crystal	system	method	remark	adsorption energy before reaction (negative if bound) [eV]
α-cristobalite SiO2(101) surface with 4.9 single silanol groups/nm²	reaction O-GaMe2* + H → O-GaMe(CH2)* + H2 (hydrogen abstraction by a radical; following O-H* + GaMe3 → O-GaMe2* + CH4; the grafted Ga is bonded to one O and one OH of the surface), cell area 1.63 nm²	r²SCAN+rVV10	not checked against measurements; no other adsorption site was searched	-0.02